The (331) face of D03-ordered Fe₃Co was studied in DFT (r2SCAN), where its work function equals 4.41 eV. BeCN2 (I-4m2) was studied in hybrid DFT (HSE06), where its calculated band gap equals 5.07 eV. Within hybrid DFT (HSE06), KAl3As2S2 (I-4m2) is found to have a calculated least direct gap of 2.53 eV. Within r²SCAN+D4, rhombohedral Bi₁₀Se₃ (R3̄m, #166) is found to have a shear modulus of 12 GPa and a Young's modulus of 33 GPa. The (201̄) face of monoclinic Tl₄Au₃Te₄ (C2/m, #12) was studied in r²SCAN+rVV10 (remark: perhaps lowered by a distortion), where its surface energy equals 0.33 J/m². tetragonal Hf₁₀CoSb₅ (I422, #97) was studied in DFT (r2SCAN), where its volume equals 20.8 Å³ per atom. In2GaAlAs4 (I-4) was studied in r²SCAN+rVV10, where its volume equals 25.2 Å³ per atom. Within DFT (r2SCAN), hexagonal MnFeGe (P6̄2m, #189) is found to have a calculated band gap of 0.00 eV. Within DFT (r2SCAN), the (111) face of cubic Ti₁₆Ru₁₅Cu (Fm3̄m, #225) is found to have a surface energy of 2.87 J/m². Within DFT (r2SCAN), Ni29Al5P5 (P4mm) is found to have a density of 7.59 g/cm³, an energy above competing phases of 38 meV/atom, a cohesive energy of 4.80 eV/atom and a states at Fermi level of 0.38 per eV per atom. Within hybrid DFT (HSE06), tetragonal Hf₂N₂Te (P4₂/nmc, #137) is found to have a calculated least direct gap of 2.09 eV. triclinic Bi₂Sn₅O₁₃ (P1̄, #2) was studied in the study of doping limits (r²SCAN+rVV10, against HSE06's band edges), where its p-type doping limit above the valence-band top equals 0.88 eV. Within DFT (r2SCAN), the (001) surface of Ti2ZnSb3 (P-4m2) (slab: large) is found to have an adsorption energy of H by r2SCAN of -0.07 eV, an adsorption energy of CH3 by r2SCAN of 0.64 eV and an adsorption energy of H less that of CH3 by r2SCAN of -0.72 eV. tetragonal Cu₂PtAl (I4̄m2, #119) was studied in r²SCAN+rVV10, where its net moment equals 0.00 μB per atom. Ho2MgTe4 (Fd-3m) was studied in DFT (r2SCAN), where its density equals 5.90 g/cm³ and its energy above competing phases equals 9 meV/atom. tetragonal InAl₃N₄ (I4̄2m, #121) was studied in DFT (r2SCAN), where its volume equals 11.5 Å³ per atom. Ba9Ni4Sn5O27 (R-3m) was studied in DFT (r2SCAN), where its net moment equals 0.00 μB per atom. Within r²SCAN+rVV10, rhombohedral Cs₂Co₆Ni₉In₁₃Sb₄ (R3̄m, #166) is found to have a bulk modulus of 57 GPa. Within hybrid DFT (HSE06), rhombohedral Zn₂In₂O₅ (R3m, #160) is found to have a calculated band gap of 2.47 eV. When Zn2In2O5 (phase not stated) is measured, the band gap is 2.9 eV (3.6e+20 carriers per cm³). Within DFT (r2SCAN), tetragonal AcRhGe₃ (I4mm, #107) is found to have a volume of 20.7 Å³ per atom. Within r²SCAN+rVV10, triclinic Mg₈MoCd₇GaSn₁₅As₃₂ (P1, #1) (remark: the magnetic order is undecided) is found to have a largest atomic moment of 0.63 μB, a magnetisation of 0.01 T and a lead of parallel spins over the best other order of 0.0 meV per magnetic atom. The (112) face of monoclinic MgMnMo₂O₈ (C2/m, #12) was studied in r²SCAN+U, where its surface energy equals 0.48 J/m². Within DFT (r2SCAN), orthorhombic CaPdInPb (Cmc2₁, #36) is found to have a bulk modulus of 60 GPa. LiZr2O2 (R-3m) was studied in DFT (r2SCAN), where its net moment equals 0.00 μB per atom.